Calculated properties

When a sheet of InGaSe2 (space group P3m1) (1 layer) is calculated with PBE+D3 (remark: doubtful), the ionization energy is 5.85 eV.
When the Cu (001) surface (7.1 Å thin film) is calculated with r²SCAN, the calculated energy gap is 0.00 eV. Experimentally, bulk Cu (Fm-3m) has a band gap of 0 eV (a metal, no gap).